Simulation summary

- CsSbF6 (space group R-3): r2SCAN+rVV10 E_form -2.84 eV/atom